* gaseous In(allyl)Me2, name: (allyl)dimethylindium: ωB97M-V//ωB97X-D3(BJ) In 5p contribution to the orbital occupied by the extra electron in the rearranged anion 51 %, In 5s contribution to the orbital occupied by the extra electron in the rearranged anion 18 %, C 2p contribution to the orbital occupied by the extra electron in the rearranged anion 15 %, H 1s contribution to the orbital occupied by the extra electron in the rearranged anion 5 %, added-electron MO fraction not in occupied free-atom subshells, rearranged anion 7 %, square root of the mean-square radius of the rearranged anion's excess-electron orbital 2.4 Å
* gaseous InMe2(O2CH), name: (formato)dimethylindium: ωB97M-V//ωB97X-D3(BJ) In 5p contribution to the orbital occupied by the extra electron in the rearranged anion 43 %, In 5s contribution to the orbital occupied by the extra electron in the rearranged anion 25 %, C 2p contribution to the orbital occupied by the extra electron in the rearranged anion 14 %, H 1s contribution to the orbital occupied by the extra electron in the rearranged anion 4 %, added-electron MO fraction not in occupied free-atom subshells, rearranged anion 8 %, square root of the mean-square radius of the rearranged anion's excess-electron orbital 2.1 Å